Calculations on CoNi₃ (space group I4/mmm) (uniaxial strain ∥ [001]: +3%, transverse dimensions constant) with WC yield an average DOS within approximately ±0.2 eV of the Fermi level of 1.305 states/eV per atom, an average Fermi velocity of 2.590 10⁵ m/s, a degree of spin polarisation around EF of -74.96 % and a largest local magnetic moment (spin contribution) of 1.709 Bohr magnetons. In experiments on unstrained CoNi3 (Fm-3m), the ordered moment is 1.9 μB (for Co, neutron diffraction). Calculations on MgW (space group Cmmm) (+0.75% biaxial strain in the (001) plane) with DFT (PBE) yield an average DOS within approximately ±0.2 eV of the Fermi level of 0.551 states/eV per atom, an average Fermi velocity of 5.060 10⁵ m/s, an E_strained − E_unstrained of 2.250 meV per atom and an average in-plane stress (tensile positive) of 2.769 GPa.